{"compound": "ordered NiGe0.25Si0.75", "space_group": "Amm2, No. 38", "method": "PET-OMat-S (machine-learned potential)", "E_f [eV/atom]": -0.38}
{"compound": "BaSnF4", "space_group": "P4/nmm", "system": "neutral F vacancy (next to 4 Ba), 24-atom cell, from the pure elements", "method": "rev-vdW-DF2", "formation enthalpy [eV]": 5.91}
{"compound": "Sr6AlGaN6", "space_group": "P-6", "system": "neutral H interstitial, 28-atom cell, from the pure elements", "method": "r2SCAN", "formation enthalpy [eV]": 0.06}
{"compound": "MoSTe", "space_group": "Cm", "system": "sheet, 2 layers", "method": "r2SCAN+rVV10", "ionization energy [eV]": 5.14}